First-principles data

AlPO4 (framework type CHA) with Mg and a charge-balancing H⁺; r2SCAN-D4; binding of NH3: 168 kJ/mol; binding of H2O: 101 kJ/mol; binding of PH3: 66.9 kJ/mol
Si-doped AlAsO4 (ATO framework) with a charge-compensating proton; PBE-D4; binding of NH3: 139 kJ/mol; binding of PH3: 70.8 kJ/mol; density: 2.58 g/cm³; largest sphere that passes: 4.1 Å
ATO-type GaPO4 with Ge and a proton; PBE-D3; binding of NH3: 125 kJ/mol; binding of H2O: 74.2 kJ/mol; density: 2.92 g/cm³; largest sphere that passes: 4.0 Å
protonated Si-containing BPO4 with the ATS framework; PBE-D4; binding of NH3: 135 kJ/mol; binding of H2O: 64.8 kJ/mol; binding of PH3: 52.4 kJ/mol; largest sphere that passes: 5.2 Å